Simulation summary

[DFT (r2SCAN)] CoAgAl2 [P4/mmm]: average interband dielectric loss factor ε″ over the 800–2500 nm band = 18
[r²SCAN shifted to the HSE06 gap] La3AgO6 [P2/m]: theoretical blueshift of the absorption onset from the bandgap = 0.33 eV, energy at which direct absorption first reaches 10 per micrometre = 3.23 eV, α at 589 nm (direct transitions only) = 0.00 per μm, theoretical maximum power conversion efficiency of a 0.5 μm thick solar cell from direct absorption = 6.4 %
[r²SCAN+rVV10] K2CePaS4 [P2/m]: d_NN(Pa–S) = 2.80 Å, d_NN(Ce–S) = 2.87 Å, d_NN(K–S) = 3.15 Å
[DFT (r2SCAN)] Ba3Mg2Ga4 [C2/m]: occupation n_5p per Ba atom = 6.0, barium 5p band centre (filled states only, Fermi level at zero) = -14.04 eV, occupation n_4s per Ga atom = 1.4, gallium 4s band centre (filled states only, Fermi level at zero) = -5.92 eV, occupation n_4p per Ga atom = 3.0, gallium 4p band centre (filled states only, Fermi level at zero) = -1.71 eV